Crystal & Symmetry & Method & λ$_{ep}$ \\
\hline
HfZrN2 & P4/mmm & linear response in r2SCAN & 0.88 \\